Simulation summary

We ran MACE-MPA-0 (machine-learned potential) on YTaCu2Si4 [P4mm] (+2.4% biaxial strain in the (110) plane) and found that its strain energy per atom is 14.37 meV/atom and its average in-plane stress (tensile positive) is 5.738 GPa.
Measurements on CuGaTe2 (I-42d) find a band gap of 1.18 eV (chalcopyrite). We ran PBEsol on chalcopyrite CuGaTe2 [I-42d] (remark: doubtful: the gap is so narrow that the bands may be crossed or inverted) and found that its calculated minimum direct band gap is 0.129 eV.
We ran PBE+D3(BJ) on Bi$_3$SbTe$_6$ [Cm] ((100) biaxial strain, ε = -2%) and found that its strain energy per atom is 5.568 meV/atom and its average in-plane stress (tensile positive) is -1.376 GPa.
When V6CN5 [P2/m] (+1% biaxial strain in the (001) plane) is calculated with PBEsol, the density of states within about 0.4 eV of the Fermi energy is 0.776 states/eV per atom, the strain energy per atom is 3.220 meV/atom and the average in-plane stress (tensile positive) is 5.765 GPa.
When Al$_4$Ge [R$\bar{3}$m] is calculated with LDA, the cell volume per atom is 25 Å³ per atom.
We ran PBEsol on a sheet of HfSnS2Te2 (+3% uniaxial strain in its plane, at right angles to a shortest lattice vector) and found that its in-plane strain perpendicular to the loading direction is -1.032 %.
When Sc$_2$In$_3$AlN$_6$ [Fmmm] (ordered, space group Fmmm, 67% unlike pairs) is calculated with PBEsol (remark: doubtful: it includes the strain energy of another functional's geometry), the energy difference ΔE with respect to the Pmmm ordered configuration is -1.669 meV/atom.
We ran CHGNet 0.3.0 (machine-learned potential) on Hf$_4$CN$_3$ [C2/m] ((001) biaxial strain, ε = -1.5%) and found that its cell volume per atom is 12 Å³ per atom.
We ran SevenNet-0 (machine-learned potential) on Mg$_5$HgO$_6$ [C2/m] and found that its E$_{form}$ is -2.2 eV/atom.
When LaScHf2O7 [C2] is calculated with PBEsol, the E$_{form}$ is -3.5 eV/atom.
We ran r2SCAN on LaIn$_2$ [Imma] and found that its density of states within about 0.2 eV of the Fermi energy is 0.710 states/eV per atom.
When a sheet of In3Ga5Se8 is calculated with HSE06@PBE, the calculated bandgap is 2.7 eV.